At the rev-vdW-DF2 level, a sheet of Sn4SSeTe2 (remark: doubtful) shows a valence band maximum below the vacuum level of 4.51 eV. According to r2SCAN, a sheet of P (-0.8% uniaxial strain along a shortest lattice vector) has a valence band maximum below the vacuum level of 5.11 eV. At the PBE level, a two-dimensional crystal of ordered InSe₀.₅S₀.₅ (remark: doubtful) shows a valence band maximum below the vacuum level of 5.64 eV. According to WC, a two-dimensional crystal of ScBiSb₂S₆ (remark: doubtful) has a valence band maximum below the vacuum level of 6.20 eV. According to LDA, a two-dimensional crystal of ordered GeSe₀.₅Te₀.₅ (+0.5% in-plane biaxial strain) has a valence band maximum below the vacuum level of 4.58 eV. At the r2SCAN level, a two-dimensional crystal of BiScSeTe₂ (uniaxial ε = +4.8% along the shortest lattice translation) shows a valence band maximum below the vacuum level of 5.72 eV. According to r2SCAN, a two-dimensional crystal of TiSeTe (fixed HfSeTe cell) has a valence band maximum below the vacuum level of 5.15 eV. According to r2SCAN, a sheet of ScTeCl (+1.2% uniaxial strain in its plane, at right angles to a shortest lattice vector) has a valence band maximum below the vacuum level of 7.27 eV.